DFT results

Task: estimate the r²SCAN+rVV10//rev-vdW-DF2 result for *CCO → *C2 + *O over Ru(0001) (remark: not checked against measurements).
Answer: reaction energy (each species adsorbed separately) -0.38 eV